Computed values

Crystal; Symmetry; System; Theory; Remark; Result
fluorinated wurtzite ZnO(10-10) with 11.9 F/nm²; -; ligand transfer F* + TiCl4 → Cl* + TiFCl3, which hands Cl to a top Zn atom (originally bonded to 4 F and 1 O), lateral cell area of 1.34 nm²; r²SCAN+rVV10; "the saddle covers only part of the step; the surface is metastable, as it has a lower form"; "atomic charge of the reacting Zn atom at the transition state from Bader analysis 1.41 e; atomic charge of the reacting F atom at the transition state from Bader analysis -0.78 e; atomic charge of the reacting Ti atom at the transition state from Bader analysis 2.15 e; atomic charge of the reacting Cl atom at the transition state from Bader analysis -0.64 e"
bixbyite In2O3; Ia-3; Ca on In's site, charge +1, spin 1, on the In site with 6 O at a mean 2.18 Å, about Ci symmetry; DD-PBE0 on HSE06 geometries; a lower, rearranged state exists; "sum of Ca atomic spin populations -0.01 electrons; sum of In atomic spin populations -0.06 electrons; sum of O atomic spin populations 2.06 electrons"
gaseous RhCl2⁻; -; triplet, anion of: rhodium dichloride; ωB97X-D3(BJ); -; "distance from central Rh to ligand Cl 2.314 Å; Cl-Rh-Cl bond angle 179 degrees"
TiN; No. 225; freestanding 2.99 nm (110) film, d = 20 ML, current parallel to [001], T = 300 K; PBEsol on rescaled r²SCAN geometries; not checked against measurements; "G_ball/W 39.2 G₀/nm; ballistic conductance per unit area 1.02 ×10¹⁵ S/m²; Sharvin conductance per unit area relative to the bulk value 0.900; conductivity relative to bulk at the same constant relaxation time 0.798"
splitting of chemisorbed MoOCl2 into adsorbed MoOCl and a chlorine adatom on Si-terminated Mo3Si(110); -; -; r²SCAN+rVV10//rev-vdW-DF2; this method puts whole depositions too far uphill; reaction energy with each species adsorbed separately -0.09 eV
E-phase TiNiSi; -; r2SCAN cell and atomic positions, with c > a > b; PBEsol; -; "(ρ₀λ)_a, constant mean free path 120 ×10⁻¹⁶ Ω m²; ρ₀λ product along b (constant mean free path approximation) 79.1 ×10⁻¹⁶ Ω m²; (ρ₀λ)_c, constant mean free path 125 ×10⁻¹⁶ Ω m²; resistivity × mean free path (constant MFP, based on direction-averaged conductivity) 103 ×10⁻¹⁶ Ω m²"
an O vacancy near the interface of amorphous SiO2 on amorphous InGaZnO4 (model 2); -; 5.7 Å into the amorphous SiO2 from interface 2; HSE06; "one site in one model; this method missed its lab check"; (+2/0) charge transition level above the VBM of amorphous InGaZnO4 2.57 eV
β-Ga2O3; No. 12; nearest-neighbor N_{O}–N_{O} pair, charge +1, spin 1/2, on the O site with 3 Ga at a mean 1.87 Å and the O site with 3 Ga at a mean 1.87 Å, about C2h symmetry, nucleus: Ga with 4 O at 1.83 to 1.86 Å, 4.16 Å from the atom with the most spin, mean of 4 alike; r²SCAN on HSE06 geometries; "this charge is never the stable one; the isotropic part lacks core polarization; in a test radical the isotropic part was over 25% off the all-electron value"; "gallium-69 contact hyperfine constant -3.25 MHz; axial hyperfine coupling constant b of ⁶⁹Ga (with A∥ = a + 2b) 0.20 MHz"
gaseous OsBr4; -; name: osmium tetrabromide; CCSD(T)//ωB97X-D3(BJ); not checked against measurements; vertical detachment energy of the anion 4.26 eV
the reaction Ti(C2H4)I3* → TiI3* + C2H4* on Al-terminated Al3Ti(110); -; -; harmonic transition-state theory on optB88-vdW//rev-vdW-DF2; "the same calculation in rev-vdW-DF2 missed its lab check on barriers; the program warned about an electronic state"; "log10 k_fwd (s⁻¹) at 200 °C 9.3; log10 k_fwd (s⁻¹) at 300 °C 10.0; log10 k_fwd (s⁻¹) at 400 °C 10.5; log10 of the backward rate constant in site⁻¹ s⁻¹ at 300 °C and unit coverages 11.4"
gaseous ZrCpCl; -; name: chloro(cyclopentadienyl)zirconium; ωB97M-V//ωB97X-D3(BJ); a ground state's spin is unsure; "Zr 4d character of the excess-electron orbital in the relaxed anion 85 %; C 2p character of the excess-electron orbital in the relaxed anion 13 %; RMS radius of the excess-electron orbital in the relaxed anion 1.7 Å"
CoSi2; No. 225; Cu diffusion via vacancies, Si-site substitutional–vacancy pair, vacancy also on the Si site; optB86b-vdW on r²SCAN geometries; "not checked against measurements; a structure wasn't relaxed in its final electronic state"; Eb(solute–vacancy), with Eb > 0 for attraction 0.07 eV